First-principles data

Ti2CN in P4/mmm by DFT-PBEsol => unit cell dimension a 3.001 Å, c 4.249 Å, ρ 5.282 g/cm³, avg. NN distance r$_{NN}$ 2.122 Å, minimum interatomic distance 2.122 Å
Mg$_{5}$Al$_{3}$ in C2, Cd incorporated on the Mg sublattice (site 3 of 3), 5% Cd by DFT (LDA) => unit cell dimension a 6.038 Å, b lattice parameter 8.547 Å, c 6.706 Å, average nearest-neighbor distance at the 12-coordinate dopant site 3.004 Å, change in cell volume per atom -0.284 %
Mg6S3Te2Se in P31m by DFT-PBE => unit cell dimension a 7.386 Å, c 6.896 Å, ρ 2.937 g/cm³, avg. NN distance r$_{NN}$ 2.537 Å, minimum interatomic distance 2.462 Å
Li$_{4}$Cl$_{3}$Br in Cmmm, S incorporated on the Cl sublattice (site 2 of 2), 1 in 12 by DFT-PBE => unit cell dimension a 7.300 Å, b lattice parameter 10.51 Å, c 3.763 Å, average nearest-neighbor distance at the 6-coordinate dopant site 2.568 Å, change in cell volume per atom 0.290 %